- silver metaniobate (space group C2/m): r²SCAN G$_H$ 22.84 GPa, modulus of elasticity (Hill average) 61.55 GPa, Poisson's ratio ν$_H$ in the Hill approximation 0.347, polycrystalline P-wave velocity 4.099 km s⁻¹, polycrystalline transverse sound velocity 1.984 km s⁻¹